First-principles data

Within DFT (PBEsol), the (001) surface of Ag4Zr [#71] (21.8 Å thick film) is found to have a surface energy of 1.06 J/m2.

The (100) surface of CuAg2Mg [#139] (4.0 Å thick film) was studied in DFT (PBEsol), where its surface energy equals 1.12 J/m2.

The (110) surface of Ti2HfC2N [#107] (6.6 Å thick film) was studied in MS-PBEl (remark: doubtful: it includes the strain energy of another functional's geometry), where its surface energy equals 1.43 J/m2.

Within HSE06 hybrid DFT, the (11-20) surface of MoScC2 [#194] (6.2 Å thick film) (remark: doubtful: it includes the strain energy of another functional's geometry) is found to have a surface energy of 2.68 J/m2.

Within DFT-LDA, the (100) surface of Pd3Ta [#11] (9.5 Å thick film) (remark: doubtful: it includes the strain energy of another functional's geometry) is found to have a surface energy of 2.38 J/m2.

The (100) surface of Ni4Pd3Co [#139] (9.2 Å thick film) was studied in HSE06 hybrid DFT (remark: doubtful: it includes the strain energy of another functional's geometry), where its surface energy equals 1.21 J/m2.

Within vdW-DF2, the (110) surface of Pd3Ti5 [#123] (4.1 Å thick film) (remark: doubtful: it includes the strain energy of another functional's geometry) is found to have a surface energy of 1.69 J/m2.

Within r2SCAN meta-GGA, the (101) surface of Hf4ZnGa [P4/mcc] (4.0 Å film) is found to have a surface energy of 1.90 J/m2.